Calculated properties

Calculations on a substitutional carbon impurity neighboring an interstitial hydrogen atom in c-silicon (charge -1, C3v symmetry, local vibrational mode: the 4th highest of 4) with r2SCAN yield a harmonic wavenumber ν̃ of 543 cm-1, a harmonic LVM frequency ω after D-for-H substitution at the defect of 535 cm-1 and a harmonic frequency with ¹³C substituted for ¹²C at the defect C atom of 534 cm-1.
With r2SCAN+rVV10, we obtain for the band of the antisymmetric Si-O stretch of O bonded to two Si (one mode per cell) at the reacting site after the step O-H* + SiMe3Cl → O-SiMe2Cl* + CH4 on amorphous SiO2 with 4.1 OH/nm² (1.5 nm² supercell) (remark: such values missed their lab check in r2SCAN+rVV10; one small patch, and a learned potential made the glass; the product may have lower forms) a band position (harmonic approximation) of 1146 cm-1 and a harmonic frequency of the deuterated isotopologue (D replacing H) of 1148 cm-1.